Computed values

Li2VO2(PO4) (Pna21) by r²SCAN shifted to the HSE06 gap => onset of direct absorption at 1 per μm 4.97 eV, calculated onset above band gap 0.10 eV, onset of direct absorption at 10 per μm 5.19 eV, direct absorption at 589 nm 0.00 per μm, efficiency of an ideal solar cell 0.5 μm thick by direct absorption 0.0 %
MnRhTiSe4 (Cm, no. 8) by DFT (r2SCAN) => electrons per atom (filled shells, Se 4p) 4.6, band centre from the Fermi level (filled shells, Se 4p) -4.05 eV